{"formula": "Sc₂PbSnO₆ (scandium lead tin oxide)", "sg": "R3, No. 146", "case": "Mn dopant on a Sc site (site 1 of 2), 1/6 substitution", "xc": "PBE", "total spin magnetic moment of the cell [μ_B]": 4, "maximum spin magnetic moment on a single atom [μ_B]": 3.507}
{"formula": "3R-CuRhO₂", "case": "neutral Cu vacancy, +3% biaxial strain in the (0001) plane, 28-atom supercell", "xc": "PBEsol", "remark": "doubtful: the moment doesn't fit the electron count, so bands are partly filled on this k-mesh", "total spin magnetic moment of the cell [μ_B]": 0.560, "maximum spin magnetic moment on a single atom [μ_B]": 0.062}
{"formula": "Ge2 N4 Si1", "sg": "I4̄2d, No. 122", "case": "In dopant on a Ge site, with 12.5% indium", "xc": "PBE", "total spin magnetic moment of the cell [μ_B]": 1, "maximum spin magnetic moment on a single atom [μ_B]": 0.131}
{"formula": "La₂LuYO₆ (lanthanum lutetium yttrium oxide)", "sg": "Pm, No. 6", "case": "neutral La vacancy (site 1 of 2), 30-site supercell", "xc": "r2SCAN+D3(BJ)-ATM", "total spin magnetic moment of the cell [μ_B]": 3, "maximum spin magnetic moment on a single atom [μ_B]": 0.504}
{"formula": "HfWO₅ (hafnium tungsten oxide)", "sg": "Pmc2₁, No. 26", "case": "neutral W on the Hf site, 28-site supercell", "xc": "r2SCAN", "remark": "doubtful: the moment doesn't fit the electron count, so bands are partly filled on this k-mesh", "total spin magnetic moment of the cell [μ_B]": 1.333, "maximum spin magnetic moment on a single atom [μ_B]": 0.766}
{"formula": "InAl₃P₄ (indium aluminum phosphide)", "sg": "P3m1, No. 156", "case": "neutral P self-interstitial, 32-site supercell", "xc": "LDA", "remark": "doubtful", "total spin magnetic moment of the cell [μ_B]": 0.097, "maximum spin magnetic moment on a single atom [μ_B]": 0.032}
{"formula": "KFeS2", "sg": "C2/c", "case": "Sb substituting for S, 1 in 16", "xc": "PBE0", "remark": "doubtful", "total spin magnetic moment of the cell [μ_B]": 1}
{"formula": "Hf1 O8 Si2 Ti1", "sg": "I4̄m2, No. 119", "case": "P dopant on an O site (site 2 of 2), 1/24 substitution", "xc": "PBE", "total spin magnetic moment of the cell [μ_B]": 1, "maximum spin magnetic moment on a single atom [μ_B]": 0.290}
{"formula": "S1 Se1 Zn2", "sg": "Cm, No. 8", "case": "neutral Zn vacancy (site 1 of 6), 36-site supercell", "xc": "PBE+rVV10L", "total spin magnetic moment of the cell [μ_B]": 0.013, "maximum spin magnetic moment on a single atom [μ_B]": 0.003}
{"formula": "BaPbTi₂O₆ (barium lead titanium oxide)", "sg": "I4mm, No. 107", "case": "Sb dopant on a Pb site, 1/4 substitution", "xc": "vdW-DF2", "remark": "doubtful: the moment doesn't fit the electron count, so bands are partly filled on this k-mesh", "total spin magnetic moment of the cell [μ_B]": 0.778, "maximum spin magnetic moment on a single atom [μ_B]": 0.186}
{"formula": "H2 Mg2 O3", "sg": "P3̄m1, No. 164", "case": "P dopant on an O site (6-fold site), 1/12 substitution", "xc": "LDA", "remark": "doubtful", "total spin magnetic moment of the cell [μ_B]": 0.000, "maximum spin magnetic moment on a single atom [μ_B]": 0.000}
{"formula": "CuAu-type CuInS₂", "case": "Co dopant on a Cu site, 1/8 substitution", "xc": "PBEsol", "total spin magnetic moment of the cell [μ_B]": 2.074, "maximum spin magnetic moment on a single atom [μ_B]": 1.587}
{"formula": "intermetallic Ba₂Sn", "sg": "Pnma, No. 62", "case": "In dopant on a Sn site, 1/8 substitution", "xc": "PBE", "remark": "doubtful", "total spin magnetic moment of the cell [μ_B]": 0.000, "maximum spin magnetic moment on a single atom [μ_B]": 0.000}
{"formula": "GaAlO₃ (gallium aluminum oxide)", "sg": "R32, No. 155", "case": "Zn dopant on a Ga site, 1/8 substitution", "xc": "PBE", "remark": "doubtful", "total spin magnetic moment of the cell [μ_B]": 1}
{"formula": "NaMnO₂ (sodium manganese oxide)", "sg": "P1̄, No. 2", "case": "neutral Mn vacancy, 24-site supercell", "xc": "PBE", "total spin magnetic moment of the cell [μ_B]": 5, "maximum spin magnetic moment on a single atom [μ_B]": 3.679}
{"formula": "Ge1 Si5", "sg": "P3̄m1, No. 164", "case": "P dopant on a Ge site, 1/8 substitution", "xc": "r2SCANh", "remark": "doubtful", "total spin magnetic moment of the cell [μ_B]": 0.500, "maximum spin magnetic moment on a single atom [μ_B]": 0.013}
{"formula": "ε-CoSi", "case": "Zn dopant on a Co site, 1/16 substitution", "xc": "revPBE", "remark": "doubtful", "total spin magnetic moment of the cell [μ_B]": 0.492, "maximum spin magnetic moment on a single atom [μ_B]": 0.045}
{"formula": "WMoS4", "sg": "P-6m2", "case": "Cl substituting for S (next to 3 W), 1 in 16", "xc": "HSE06", "remark": "doubtful: the k-mesh, or the interpolation on it, may be too coarse", "total spin magnetic moment of the cell [μ_B]": 1, "maximum spin magnetic moment on a single atom [μ_B]": 0.221}
{"formula": "MnCl2", "sg": "Ccce", "case": "neutral Mn vacancy, 24-atom cell", "xc": "PBE+D3(BJ)", "total spin magnetic moment of the cell [μ_B]": 3, "maximum spin magnetic moment on a single atom [μ_B]": 4.189}
{"formula": "alpha-CsCl", "sg": "Pm-3m", "case": "neutral Cs vacancy, 32-atom cell", "xc": "PBEsol", "remark": "doubtful: the moment doesn't fit the electron count, so bands are partly filled on this k-mesh", "total spin magnetic moment of the cell [μ_B]": 0.772, "maximum spin magnetic moment on a single atom [μ_B]": 0.056}
{"formula": "Co₃O₄ (cobalt oxide)", "sg": "I4₁/amd, No. 141", "case": "In dopant on a Co site (6-fold site), 1/12 substitution", "xc": "rSCAN", "remark": "doubtful: a reported test of magnetic order or of stability may not show what is said of it", "total spin magnetic moment of the cell [μ_B]": 2}
{"formula": "RbCOF3", "sg": "P21/c", "case": "N substituting for O, 1 in 4", "xc": "PBE", "total spin magnetic moment of the cell [μ_B]": 1, "maximum spin magnetic moment on a single atom [μ_B]": 0.567}
{"formula": "B1 In5 N6", "sg": "Cm, No. 8", "case": "neutral N self-interstitial, 36-site supercell", "xc": "r2SCAN+D4", "total spin magnetic moment of the cell [μ_B]": 0.926, "maximum spin magnetic moment on a single atom [μ_B]": 0.302}
{"formula": "HfZrTi2O8", "sg": "Cmm2", "case": "neutral H interstitial, 24-atom cell", "xc": "PBE", "remark": "doubtful", "total spin magnetic moment of the cell [μ_B]": 1.001, "maximum spin magnetic moment on a single atom [μ_B]": 0.309}
{"formula": "ilmenite-type ZnSnO₃", "sg": "R3̄, No. 148", "case": "Al dopant on a Sn site, 1/8 substitution", "xc": "PBE+D3(BJ)", "total spin magnetic moment of the cell [μ_B]": 0.999, "maximum spin magnetic moment on a single atom [μ_B]": 0.102}
{"formula": "laurionite-type HPbOBr", "case": "neutral Pb on the Br site, 32-site supercell", "xc": "LDA", "remark": "doubtful: the moment doesn't fit the electron count, so bands are partly filled on this k-mesh", "total spin magnetic moment of the cell [μ_B]": 2.311, "maximum spin magnetic moment on a single atom [μ_B]": 0.386}
{"formula": "cotunnite-type BaCl₂", "case": "neutral Cl vacancy (3-fold site), 24-site supercell", "xc": "PBEsol", "total spin magnetic moment of the cell [μ_B]": 1, "maximum spin magnetic moment on a single atom [μ_B]": 0.031}
{"formula": "In₂GaAlAs₄ (indium gallium aluminum arsenide)", "sg": "Pmm2, No. 25", "case": "neutral Al on the As site (next to 2 Al and 2 Ga), 32-site supercell", "xc": "PBEsol", "remark": "doubtful", "total spin magnetic moment of the cell [μ_B]": 0.445, "maximum spin magnetic moment on a single atom [μ_B]": 0.031}
{"formula": "Ge1 N8 Si3 Sn2", "sg": "Imm2, No. 44", "case": "neutral F interstitial, 28-site supercell", "xc": "PBE", "remark": "doubtful", "total spin magnetic moment of the cell [μ_B]": 0.286, "maximum spin magnetic moment on a single atom [μ_B]": 0.025}
{"formula": "MnFe2Al", "sg": "Immm", "case": "Pt substituting for Fe, under +0.75% of biaxial strain in the (100) plane ({110} on the underlying cubic axes), 1 in 16", "xc": "PBEsol", "total spin magnetic moment of the cell [μ_B]": 0.053, "maximum spin magnetic moment on a single atom [μ_B]": 2.276}
{"formula": "Tl2O", "case": "F substituting for O in a sheet, 1 in 12", "xc": "r2SCAN+D3(BJ)", "remark": "doubtful", "total spin magnetic moment of the cell [μ_B]": 0.000, "maximum spin magnetic moment on a single atom [μ_B]": 0.000}
{"formula": "As1 In4 P3", "sg": "P4̄3m, No. 215", "case": "neutral P vacancy, 32-site supercell", "xc": "LDA", "remark": "doubtful", "total spin magnetic moment of the cell [μ_B]": 0.000, "maximum spin magnetic moment on a single atom [μ_B]": 0.000}